First-principles data

| crystal | space group | case | method | ρ_0λ within the basal plane [10⁻¹⁶ Ω m²] | (ρλ)_c [10⁻¹⁶ Ω m²] |
|---|---|---|---|---|---|
| MnFeNi | P3m1 | - | GGA-PBEsol | 4.253 | 15.01 |
| CdI2-type TiTe2 | - | - | PBE+D3(BJ) | 16.02 | 47.38 |
| LaGa2 | P6/mmm | - | GGA-PBE | 16.05 | 21.33 |
| rhombohedral TaTe2 (tantalum telluride) | R3m, rhombohedral | - | PBE+D3(BJ) | 13.54 | 84.84 |
| MoVC | P3m1 | - | GGA-PBE | 10.74 | 8.358 |
| NiAs-type PtBi | - | - | GGA-PBE | 9.162 | 12.18 |
| tetragonal Ti-Ta-Ru-Al compound TiTaRuAl | P4mm, tetragonal | - | GGA-PBE | 7.256 | 21.08 |
| tetragonal W-Ni-Cu-Al compound WNiCuAl | P4mm, tetragonal | with the lattice vectors of TiNiCuAl | GGA-PBE | 8.453 | 12.40 |